Q: What does DFT-r2SCAN give for cubic RuMn₂Ge in F-43m, cubic?
A: The total magnetic moment per atom is 0.00 Bohr magnetons per atom.

Q: What does r²SCAN+rVV10 give for trigonal Sc₃GeTe₂ in P-3m1, trigonal?
A: The total magnetic moment per atom is 0.00 Bohr magnetons per atom.

Task: estimate the DFT-r2SCAN result for MgCuAl in Imma.
Answer: total magnetic moment per atom 0.00 Bohr magnetons per atom

Task: estimate the r²SCAN+rVV10 result for rhombohedral titanium disulfide in R-3m, rhombohedral.
Answer: total magnetic moment per atom 0.00 Bohr magnetons per atom